Computed values

InHgNa (P6̄m2, no. 187) | r²SCAN | DOS(EF) 0.28 per eV per atom
ordered PdGe₀.₇₅Si₀.₂₅ (Pm, no. 6) | r²SCAN | DOS(EF) 0.25 per eV per atom
AlGaZr (Pnma, no. 62) | r²SCAN | DOS(EF) 0.17 per eV per atom
Al₃CuRh₂Zr₃ (P6̄2m, no. 189) | r²SCAN | DOS(EF) 0.31 per eV per atom
ZrCo2RuB (P4/mmm) | r²SCAN | DOS(EF) 0.38 per eV per atom
In₃Pd₁₂Mo (P4/mmm, no. 123) | r²SCAN | DOS(EF) 0.45 per eV per atom
Co (P6/mmm, no. 191) | r²SCAN | DOS(EF) 0.74 per eV per atom
RhYGe₃ (I4mm, no. 107) | r²SCAN | DOS(EF) 0.27 per eV per atom
V₃IrTe₈ (C2/m, no. 12) | r2SCAN+rVV10 | DOS(EF) 0.37 per eV per atom
GaV₂N (R3̄m, no. 166) | r²SCAN | DOS(EF) 0.62 per eV per atom
MgPt3Zn2 (Cmmm) | r²SCAN | DOS(EF) 0.22 per eV per atom
AlCrVC (P3̄m1, no. 164) | r²SCAN | DOS(EF) 0.66 per eV per atom
GaSc₄S₃ (I4/mmm, no. 139) | r²SCAN | DOS(EF) 0.25 per eV per atom
Sn3TeSe8 (R-3m) | r2SCAN+rVV10 | DOS(EF) 0.048 per eV per atom
SrRhZnGe2 (I-4m2) | r²SCAN | DOS(EF) 0.51 per eV per atom
AlNb₂Sb₃ (P4̄m2, no. 115) | r²SCAN | DOS(EF) 0.19 per eV per atom